Calculated properties

With r²SCAN, we obtain for hexagonal ScNb₃O₆ (P6₃22) an αV/3 at 300 K (r2SCAN, full QHA) of 6.0 ×10⁻⁶ K⁻¹ and an absolute ratio of negative- to positive-Grüneisen mode contributions to thermal expansion at 300 K, calculated with r²SCAN of 0.00 %.
With HSE06, we obtain for tetragonal Li₂CdCl₄ (P4₁22) a calculated smallest direct band-gap energy Eg,dir of 5.51 eV.
With HSE06+D3, we obtain for orthorhombic Cd₂AsI (Pbam) a ΔEf of -0.29 eV atom⁻¹.
With r²SCAN, we obtain for LiCaCuGeS4 (Pc) a magnetization M of 0.00 μ_B/atom.
Calculations on Ga2AlP3 (I-4m2) with r²SCAN yield a ΔEf of -0.60 eV atom⁻¹.
With isotropic Eliashberg theory in PBEsol, with spin-orbit coupling, we obtain for rhombohedral Hf₄TaMo₇ (R3̄m) a superconducting critical temperature Tc (isotropic Migdal–Eliashberg, SOC included) of 0.0 K.
With DD-RSH-CAM with spin-orbit coupling, we obtain for triclinic Mg₄Zr₁₃O₃₀ (P1) a calculated band gap Eg of 6.63 eV.
Calculations on the orthorhombic CaSn₂O₅ (110) surface (Cmcm) with r²SCAN yield a γ_surf of 0.75 J/m².